Computed values

cubic TiRhCoPb (F-43m, #216) by GGA-PBEsol (remark: not the ground state) -> formation energy -0.2 eV per atom
orthorhombic VNiPd (Pmmn, #59) by WC (remark: doubtful: it includes the strain energy of another functional's geometry) -> formation energy -0.2 eV per atom
Sc2PAlO6 (R3) by mBEEF (remark: doubtful: it includes the strain energy of another functional's geometry) -> formation energy -3.0 eV per atom
cubic ordered Ge0.5Sn2.5N4 (F-43m, #216) by AM05 (remark: doubtful: it includes the strain energy of another functional's geometry) -> formation energy 0.2 eV per atom
orthorhombic Ag3PtCu2Al10 (Amm2, #38) by r²SCAN -> formation energy -0.1 eV per atom
monoclinic AgCuSnTe3 (P21/m, #11) by SOGGA -> formation energy -0.1 eV per atom
monoclinic Sr2BaNbO6 (C2/m, #12) by GGA-PBEsol -> formation energy -2.7 eV per atom
trigonal VWZn (P3m1, #156) by DFT-LDA -> formation energy 0.1 eV per atom
trigonal HfMo2Si2C5 (P3m1, #156) by GGA-PBEsol -> formation energy 0.1 eV per atom
rhombohedral Nb8Te3 (R-3m, #166) by optPBE-vdW -> formation energy 0.2 eV per atom
monoclinic KCaSbBr2Cl4 (C2, #5) by PET-OMat-S (machine-learned potential) -> formation energy -1.7 eV per atom
HfSeH2 (R3m) by vdW-DF2 -> formation energy -0.7 eV per atom
monoclinic Ba2Sc2O5 (P21/c, #14) by GGA-PBEsol -> formation energy -3.1 eV per atom
orthorhombic YMoNi11 (Imm2, #44) by GGA-PBE -> formation energy -0.1 eV per atom
tetragonal MnPt9Au2 (P4/mmm, #123) by revTPSS -> formation energy -0.1 eV per atom
tetragonal Ti4CrMoCo2 (P4/mmm, #123) by PET-OMat-S (machine-learned potential) -> formation energy -0.2 eV per atom